DFT-r2SCAN gives interstitially incorporated Ga in amorphous La2O3 (charge state +3, ground-state site in each structural model, averaged over models) (remark: a learned potential made the glass) a Bader charge of Ga of 1.85 e and a total magnetisation of 0.0 μB. DFT-r2SCAN gives Ga_Zr–Hf_Zr in baddeleyite (zirconium dioxide) (charge -1, atom: Ga with 6 O at 1.92 to 2.24 Å, part of the defect) a ground-state Bader charge of Ga of 1.99 e.